Computed values

Q: What does r2SCAN+rVV10 give for the (010) surface of Tl8In6Se11 (thallium indium selenide) [Cm, No. 8]?
A: The γ_surf is 0.4 J m-2.

Task: estimate the r2SCAN result for the (11-21) surface of Nb-V-Mn compound Nb4V3Mn11 [P-3m1, No. 164].
Answer: γ_surf 2.2 J m-2

Q: What does r2SCAN+rVV10 give for the (001) surface of CdSnSb2 (cadmium tin antimonide) [I-42d, No. 122]?
A: The γ_surf is 0.6 J m-2.

Q: What does r2SCAN+rVV10 give for the Pb4OSe3(310) surface [Pm-3m, No. 221] (remark: perhaps lowered by a distortion)?
A: The γ_surf is 0.3 J m-2.

Task: estimate the r2SCAN+rVV10 result for the (201) surface of Li-In-Sn compound Li3In3Sn5 [P-42m, No. 111] (remark: perhaps lowered by a distortion).
Answer: γ_surf 0.7 J m-2

Q: What does r2SCAN give for the (0001) surface of GaGe2Te [P-3m1]?
A: The γ_surf is 0.0 J m-2.

Q: What does r2SCAN+rVV10 give for the (111) surface of Ca2SnS4 [P-4]?
A: The γ_surf is 0.6 J m-2.

Q: What does r2SCAN give for the (051) surface of TaW4C5 (tantalum tungsten carbide) [Amm2, No. 38]?
A: The γ_surf is 3.6 J m-2.

Task: estimate the r2SCAN result for the Nb2V5BeSiB4(103) surface [P4/mcc, No. 124].
Answer: γ_surf 3.0 J m-2

Q: What does r2SCAN give for the (10-1) surface of NaLiLu2(NO3)8 [P1]?
A: The γ_surf is 0.2 J m-2.

Task: estimate the PBEsol result for the FeSi2P3(011) surface [Imm2, No. 44].
Answer: γ_surf 0.6 J m-2

Q: What does r2SCAN give for the (213) surface of Fe4Co4C (iron cobalt carbide) [I4/mmm, No. 139]?
A: The γ_surf is 2.4 J m-2.